Simulation summary

At the DFT-r2SCAN level, Sc4Al3N7 in R3m shows an E_f of -1.79 eV per atom.
At the DFT-PBEsol level, CoNi2IrAl4 in Pmmm shows an atomic volume of 12.1 A^3/atom.
According to PET-MAD-S 1.6 (machine-learned potential), Cs3NaSe in Pm-3m has a v_L (polycrystal) of 2.069 km/s, a transverse elastic wave velocity in the polycrystal of 1.043 km/s and an elastic Debye temperature θ_D of 84.19 K.
At the DFT-PBEsol level, TiHf2Ge6 in C222 shows an atomic volume of 16.7 A^3/atom.
According to SevenNet-0 (machine-learned potential), Mg5Se4Te in R3m (remark: without LO-TO splitting) has a highest Γ-point phonon frequency of 294 cm^-1.
At the DFT-HSE06 level, YNi2In4 in I4/mmm shows an E_f of -0.13 eV per atom.
According to r2SCAN50, In2AsPSe6Te2 in P1 has a calculated smallest direct gap of 3.554 eV.
At the MACE-MPA-0 (machine-learned potential) level, AcLuTe3 in Cmcm shows a K_0 of 43 GPa.